| Compound | Case | Theory | Remark | Result |
|---|---|---|---|---|
| gaseous benzotriazole | - | PBE0-D3(BJ)//ωB97X-D3(BJ) | - | VIE 8.93 eV; AIE 8.77 eV |
| gaseous Hf(tBu)(OMe)3 | name: (tert-butyl)trimethoxohafnium | B2GP-PLYP-D3(BJ)//ωB97X-D3(BJ) | not checked against measurements | VIE 7.73 eV; AIE 6.92 eV |
| gaseous CoH | name: cobalt monohydride | ωB97M-V//ωB97X-D3(BJ) | not checked against measurements | VIE 8.06 eV; AIE 8.07 eV; vertical electron affinity EA_v 0.46 eV |
| gaseous CrI | name: chromium monoiodide | ωB97M-V//ωB97X-D3(BJ) | not checked against measurements; includes a large, rough spin-orbit shift | VIE 7.97 eV; AIE 7.96 eV |
| gaseous PH2Ph | name: phenylphosphine | B2GP-PLYP-D3(BJ)//ωB97X-D3(BJ) | not checked against measurements | VIE 9.29 eV; AIE 8.25 eV |
| gaseous WCl2Br | name: bromodichlorotungsten | PBE0-D3(BJ)//ωB97X-D3(BJ) | not checked against measurements | VIE 8.35 eV; vertical electron affinity EA_v 1.37 eV; electron affinity (adiabatic) 1.87 eV; vertical detachment energy of the anion 2.59 eV |
| gaseous Pt(cod) | name: (1,5-cyclooctadiene)platinum | PBE0-D3(BJ)//ωB97X-D3(BJ) | not checked against measurements | VIE 7.50 eV; AIE 5.84 eV; vertical electron affinity EA_v 0.62 eV; electron affinity (adiabatic) 0.67 eV; vertical detachment energy of the anion 0.67 eV |
| gaseous mmp | name: 1-methoxy-2-methyl-2-propoxyl radical | ωB97M-V//ωB97X-D3(BJ) | not checked against measurements | VIE 9.20 eV; adiabatic ionization potential with rearrangement of the cation 5.46 eV; vertical electron affinity EA_v 1.75 eV; vertical detachment energy of the anion 2.07 eV |
| gaseous Pd(acac)2 | name: bis(acetylacetonato)palladium | PBE0-D3(BJ)//ωB97X-D3(BJ) | not checked against measurements | VIE 7.65 eV; AIE 7.64 eV; electron affinity (adiabatic) 0.97 eV; vertical detachment energy of the anion 2.14 eV |
| gaseous TeCl(NH2) | name: amidochlorotellurium | B2GP-PLYP-D3(BJ)//ωB97X-D3(BJ) | not checked against measurements | VIE 8.54 eV; AIE 8.31 eV; vertical electron affinity EA_v 0.09 eV; electron affinity (adiabatic) 1.50 eV; vertical detachment energy of the anion 3.00 eV |
| gaseous RuMe | name: methylruthenium | ωB97M-V//ωB97X-D3(BJ) | not checked against measurements | VIE 7.53 eV |
| gaseous Mn(EtCp)2 | name: bis(ethylcyclopentadienyl)manganese | r2SCAN-D4//ωB97X-D3(BJ) | a ground state's spin is unsure | VIE 5.54 eV; AIE 5.53 eV |
| gaseous Si(OtBu)3 | name: tris(tert-butoxo)silicon | r2SCAN-D4//ωB97X-D3(BJ) | not checked against measurements | VIE 6.82 eV; AIE 5.44 eV; vertical electron affinity EA_v 0.11 eV; electron affinity (adiabatic) 1.08 eV; vertical detachment energy of the anion 1.90 eV |
| gaseous Hdmap | name: 1-dimethylamino-2-propanol | B2GP-PLYP-D3(BJ)//ωB97X-D3(BJ) | - | VIE 8.75 eV; AIE 7.51 eV |
| gaseous FeCp(SiH3)(CO)2 | name: dicarbonyl(cyclopentadienyl)(silyl)iron | r2SCAN-D4//ωB97X-D3(BJ) | not checked against measurements | VIE 8.12 eV; electron affinity (adiabatic) 0.70 eV; vertical detachment energy of the anion 1.15 eV |
| gaseous TiCl3(OAc) | name: (acetato)trichlorotitanium | ωB97M-V//ωB97X-D3(BJ) | not checked against measurements | VIE 11.16 eV; AIE 10.22 eV; vertical electron affinity EA_v 2.32 eV; electron affinity (adiabatic) 2.90 eV; vertical detachment energy of the anion 3.38 eV |